DFT results

Zn₂Al₅ (100) (C2/m, No. 12), 9.4-Å-thick slab
functional: PBE
electronic density of states near the Fermi level (within about 0.2 eV): 0.431 states/eV per atom

TiCu, film with its surfaces parallel to the (100) planes, thickness ≈ 8 Å
functional: WC
electronic density of states near the Fermi level (within about 0.2 eV): 0.998 states/eV per atom

Be₂GaTi₃ (101̄0) (P3̄m1, No. 164), 11.0-Å-thick slab
functional: r²SCAN
electronic density of states near the Fermi level (within about 0.2 eV): 0.972 states/eV per atom

PdTaNbS₆ (Cm, No. 8), two-dimensional (2D) nanosheet, 1L
functional: r2SCAN+D3(BJ)
electronic density of states near the Fermi level (within about 0.2 eV): 0.126 states/eV per atom

Si₉C (R3m, No. 160)
functional: r²SCAN
electronic density of states near the Fermi level (within about 0.2 eV): 0.037 states/eV per atom

NbCo₃ (0001) (P6₃/mmc, No. 194), 8.3-Å-thick slab
functional: RPBE
electronic density of states near the Fermi level (within about 0.2 eV): 1.734 states/eV per atom

TaSTe (R3m), sheet, 4 layers
functional: r2SCAN+rVV10
electronic density of states near the Fermi level (within about 0.2 eV): 0.874 states/eV per atom

TiGeSi (C2/c, No. 15)
functional: LDA
electronic density of states near the Fermi level (within about 0.2 eV): 0.366 states/eV per atom